First-principles data

The reaction Mo(CO)5* + H2 → Mo(CO)4(H2)* + CO on amorphous HfO2 surface with 6.7 OH groups per nm² after chemisorption of Mo(CO)6 as Mo(CO)5* with elimination of CO (10 Pa gas pressure, 1.19 nm² cell) was studied in transition-state theory on optB88-vdW//r2SCAN+rVV10 (remark: not checked against measurements; one patch of a glass that a learned potential made; the ligand could probably leave far faster unaided), where its base-10 logarithm of the per-site net rate in s⁻¹ at 150 °C, assuming no competing reactions equals -7.3, its base-10 logarithm of the per-site net rate in s⁻¹ at 250 °C, assuming no competing reactions equals -4.7, its base-10 logarithm of the per-site net rate in s⁻¹ at 350 °C, assuming no competing reactions equals -3.0 and its base-10 logarithm of the per-site net rate in s⁻¹ at 450 °C, assuming no competing reactions equals -1.8.